Computed values

A freestanding (110) thin film (t = 1.77 nm) of Ir (Fm-3m) (13 monolayers) was studied in r²SCAN, where its optimized spacing between layers 1 and 2, counted from the top surface equals 1.170 Å, its optimized spacing between layers 2 and 3, counted from the top surface equals 1.443 Å and its optimized spacing between layers 3 and 4, counted from the top surface equals 1.351 Å.